Simulation summary

Within r2SCAN, the (11-20) surface of Ba2Pt6SiAs [R-3m] (13.4 Å film) is found to have an avg. NN distance r_NN of 2.575 angstrom, a z_max − z_min of the slab's atomic positions of 12.40 angstrom and a minimum interatomic distance of 2.402 angstrom. the Mg1 Sc1 Y2(110) surface [P4/mmm] (5.0 Å thin film) was studied in r2SCAN, where its avg. NN distance r_NN equals 3.135 angstrom, its z_max − z_min of the slab's atomic positions equals 2.507 angstrom and its minimum interatomic distance equals 3.113 angstrom. The (100) surface of Fe2ZrSi2 [I4/mmm] (3.8 Å film) was studied in PBEsol, where its avg. NN distance r_NN equals 2.353 angstrom, its z_max − z_min of the slab's atomic positions equals 2.812 angstrom and its minimum interatomic distance equals 2.313 angstrom. the inverse trirutile WV2O6(100) surface (4.6 Å thin film) was studied in r2SCAN, where its avg. NN distance r_NN equals 1.824 angstrom, its z_max − z_min of the slab's atomic positions equals 4.447 angstrom and its minimum interatomic distance equals 1.780 angstrom.